DFT results

- 4H-silicon carbide, defect pair of interstitial H and Cl on the C site, 4H polytype, charge +1, spin 1/2, on the quasi-cubic site of C, about C1 symmetry, nucleus: H with 1 Si at 1.47 Å, part of the defect, 5.31 Å from the atom with the most spin: HSE06 hybrid DFT principal ¹H hyperfine value (smallest in size) 4.83 MHz, principal ¹H hyperfine value (middle in size) 5.01 MHz, principal ¹H hyperfine value (largest in size) 5.78 MHz
- zinc-blende Si0.5Ge0.5, defect pair of interstitial H and P on the Si site, an ordered alloy, charge +1, spin 1/2, about C3v symmetry, nucleus: H with 1 P at 1.50 Å and 1 Ge at 1.85 Å, part of the defect, 1.85 Å from the atom with the most spin: HSE06 hybrid DFT (remark: this charge is never the stable one; rough, as it's sensitive to the k-mesh) principal ¹H hyperfine value (smallest in size) -13.7 MHz, principal ¹H hyperfine value (middle in size) -72.1 MHz, principal ¹H hyperfine value (largest in size) -72.1 MHz
- wurtzite GaN [P63mc], interstitial F next to interstitial H, charge +1, spin 1/2, about C1 symmetry, nucleus: H with 1 N at 1.02 Å, part of the defect, 1.02 Å from the atom with the most spin: HSE06 hybrid DFT (remark: a lower, rearranged state exists) principal ¹H hyperfine value (smallest in size) 4.12 MHz, principal ¹H hyperfine value (middle in size) -58.5 MHz, principal ¹H hyperfine value (largest in size) -101 MHz
- sapphire (alumina), defect pair of interstitial H and Mg on the Al site, charge +1, spin 1/2, about C1 symmetry, nucleus: H with 1 O at 0.99 Å, part of the defect, 2.35 Å from the atom with the most spin: HSE06 hybrid DFT (remark: this charge is never the stable one) principal ¹H hyperfine value (smallest in size) -4.25 MHz, principal ¹H hyperfine value (middle in size) -4.49 MHz, principal ¹H hyperfine value (largest in size) 9.49 MHz
- MgO (magnesium oxide), interstitial H, charge 0, spin 1/2, about Td symmetry, nucleus: H with 4 Mg at 1.86 to 1.87 Å and 4 O at 1.92 to 1.93 Å, part of the defect and with the most spin: HSE06 hybrid DFT (remark: this charge is never the stable one) principal ¹H hyperfine value (smallest in size) 1211 MHz, principal ¹H hyperfine value (middle in size) 1211 MHz, principal ¹H hyperfine value (largest in size) 1211 MHz
- AlN (aluminum nitride), defect pair of interstitial H and an Al vacancy, charge +1, spin 3/2, about Cs symmetry, nucleus: H with 1 N at 1.02 Å, part of the defect, 2.61 Å from the atom with the most spin: HSE06 hybrid DFT (remark: a state with opposed spins is lower; the ground state is unsure) principal ¹H hyperfine value (smallest in size) -1.78 MHz, principal ¹H hyperfine value (middle in size) -1.85 MHz, principal ¹H hyperfine value (largest in size) 4.05 MHz
- ordered Hf0.5Zr0.5O2 [Pc], defect pair of interstitial H and F on the O site, polar orthorhombic phase, Hf and Zr in alternate (001) planes, charge -1, spin 1/2, on the O site with 1 Hf and 2 Zr at a mean 2.11 Å, about C1 symmetry, nucleus: H with 2 Zr at 2.04 to 2.16 Å, 1 Hf at 2.05 Å, 1 F at 2.10 Å and 3 O at 2.24 to 2.32 Å, part of the defect, 2.16 Å from the atom with the most spin: HSE06 hybrid DFT (remark: this charge is never the stable one) principal ¹H hyperfine value (smallest in size) -9.60 MHz, principal ¹H hyperfine value (middle in size) -19.3 MHz, principal ¹H hyperfine value (largest in size) -29.5 MHz
- monoclinic hafnium oxide [P21/c], defect pair of interstitial N and interstitial H, charge +1, spin 1/2, about C1 symmetry, nucleus: H with 1 N at 1.05 Å and 1 Hf at 2.48 Å, part of the defect, 1.05 Å from the atom with the most spin: HSE06 hybrid DFT (remark: this charge is never the stable one) principal ¹H hyperfine value (smallest in size) 3.12 MHz, principal ¹H hyperfine value (middle in size) -53.9 MHz, principal ¹H hyperfine value (largest in size) -85.5 MHz
- alpha-quartz SiO2 [P3221], P on Si's site next to interstitial H, charge -1, spin 1/2, about C1 symmetry, nucleus: H with 1 P at 1.44 Å, part of the defect, 1.44 Å from the atom with the most spin: HSE06 hybrid DFT (remark: this charge is never the stable one) principal ¹H hyperfine value (smallest in size) 172 MHz, principal ¹H hyperfine value (middle in size) 173 MHz, principal ¹H hyperfine value (largest in size) 187 MHz
- monoclinic zirconia, defect pair of interstitial H and interstitial F, charge +1, spin 1/2, about C1 symmetry, nucleus: H with 1 O at 0.97 Å and 1 Zr at 2.42 Å, part of the defect, 4.41 Å from the atom with the most spin: HSE06 hybrid DFT principal ¹H hyperfine value (smallest in size) -0.66 MHz, principal ¹H hyperfine value (middle in size) -0.82 MHz, principal ¹H hyperfine value (largest in size) 1.73 MHz
- BN [F-43m], interstitial H, charge 0, spin 1/2, about C3v symmetry, nucleus: H with 1 N at 1.05 Å and 1 B at 1.31 Å, part of the defect, 1.31 Å from the atom with the most spin: HSE06 hybrid DFT principal ¹H hyperfine value (smallest in size) -40.9 MHz, principal ¹H hyperfine value (middle in size) -40.9 MHz, principal ¹H hyperfine value (largest in size) 127 MHz
- β-silicon nitride, defect pair of interstitial H and C on the Si site, charge 0, spin 1/2, about Cs symmetry, nucleus: H with 1 N at 1.00 Å, part of the defect, 1.88 Å from the atom with the most spin: HSE06 hybrid DFT (remark: this charge is never the stable one) principal ¹H hyperfine value (smallest in size) -7.65 MHz, principal ¹H hyperfine value (middle in size) -7.91 MHz, principal ¹H hyperfine value (largest in size) 17.1 MHz
- Si2N2O [Cmc21], P on Si's site next to interstitial H, charge +1, spin 1/2, about C1 symmetry, nucleus: H with 2 O at 2.40 to 2.44 Å and 2 N at 2.52 to 2.54 Å, part of the defect and with the most spin: HSE06 hybrid DFT (remark: this charge is never the stable one) principal ¹H hyperfine value (smallest in size) 1419 MHz, principal ¹H hyperfine value (middle in size) 1420 MHz, principal ¹H hyperfine value (largest in size) 1422 MHz
- InGaZnO4 (IGZO) [P2/m], defect pair of interstitial H and interstitial F, Ga and Zn ordered in rows, charge +1, spin 1/2, about C1 symmetry, nucleus: H with 1 O at 0.97 Å, part of the defect, 5.74 Å from the atom with the most spin: HSE06 hybrid DFT (remark: a lower, rearranged state exists) principal ¹H hyperfine value (smallest in size) -0.76 MHz, principal ¹H hyperfine value (middle in size) -1.04 MHz, principal ¹H hyperfine value (largest in size) 1.60 MHz
- HfSiO4 [I41/amd], vacancy of Hf next to interstitial H, charge 0, spin 1/2, about C1 symmetry, nucleus: H with 1 O at 0.97 Å, part of the defect, 2.74 Å from the atom with the most spin: HSE06 hybrid DFT (remark: this charge is never the stable one) principal ¹H hyperfine value (smallest in size) -3.02 MHz, principal ¹H hyperfine value (middle in size) -3.46 MHz, principal ¹H hyperfine value (largest in size) 6.52 MHz